With r²SCAN, we obtain for InAlAu2Hf4 (space group P4/nmm) ((2,2) superlattice) a crystal density of 13.45 g/cm³, a nearest-neighbor distance averaged over all atoms of 2.978 angstrom, a lattice constant a of 4.284 angstrom, a unit cell dimension c of 16.81 angstrom, a mean nearest-neighbour (NN) distance of aluminum for a coordination number of 12 of 2.980 angstrom and a mean nearest-neighbour (NN) distance of indium for a coordination number of 12 of 3.041 angstrom. With r²SCAN, we obtain for Co2Cu3Pd3 (space group Pmmn) (2 + 2 superlattice) a magnetic moment per atom of 0.58 μ_B/atom. Calculations on Rb2Pb2AsBi (space group P3m1) with AM05 yield a median optical transition energy of 1.962 eV. With SevenNet-l3i5 (machine-learned potential), we obtain for HfZrGe2 (space group Pmc21) (2 + 2 superlattice) a Hill shear modulus of 43.59 GPa, an aggregate Young's modulus Y (VRH) of 117.3 GPa, a highest Gamma-point phonon wavenumber of the calculated cell of 242.1 cm⁻¹, a Poisson's ratio ν_H in the Hill approximation of 0.345, an aggregate compressional wave velocity V_P of 4.487 km s⁻¹ and a polycrystalline transverse sound velocity of 2.180 km s⁻¹.